First-principles data

compound	system	theory	remark	result
free-standing (001)-cut membrane of rutile-structured TiO<sub>2</sub> (P42/mnm) comprising 10 cationic layers	(2×2) cell, 4 HF(ads)/84 Å² on each side	LDA on r²SCAN+rVV10 geometries	not checked against measurements	surface energy (mean of both faces, relative to the crystal and free HF at 0 K) -0.05 J m⁻²; binding energy per adsorbed HF relative to the pristine film (negative for favorable binding) -2.143 eV
SiH<sub>2</sub>I<sub>2</sub> on hydroxylated β-Ga<sub>2</sub>O<sub>3</sub>(010) (5.8 terminal and 5.8 bridging OH per nm²)	not dissociated, surface concentration 0.73E14 cm-2	r²SCAN+rVV10	at best metastable, as a reacted form is lower in r2SCAN+rVV10	adsorption-induced deformation energy of the surface 0.02 eV; E(adsorbate in adsorbed geometry) − E(relaxed free adsorbate) 0.01 eV; E<sub>int</sub> between the deformed adsorbate and surface -0.72 eV; ΔE<sub>c</sub>,nl on adsorption (nonlocal dispersion term) -0.39 eV; adsorption-induced change in zero-point energy 0.02 eV; harmonic wavenumber of the highest-frequency adsorbate mode 2292 cm⁻¹